Formula, Case, Method, Remark, Net s spin on the atom (in its PAW sphere) [electrons], Net p spin on the atom (in its PAW sphere) [electrons]
low-density non-crystalline InGaZnO4 (mass density 5.24 g/cm³), "O atom (neighbours Ga at 1.85 Å (which has 4 O), Zn at 1.96 Å (3 O), Ga at 1.97 Å (5 O); 3.08 Å from the defect) at an O vacancy holding one H (charge 0; as H on metal; the missing O was bonded to 2 In and 2 Zn; nearest metals In at 2.0 Å, Zn at 2.2 Å, Zn at 2.2 Å, In at 2.2 Å and Ga at 2.7 Å)", LAK on r2SCAN geometries, a learned potential made the glass; it may ionize in a larger cell; this form is never the stable one in HSE06, 0.008, 0.061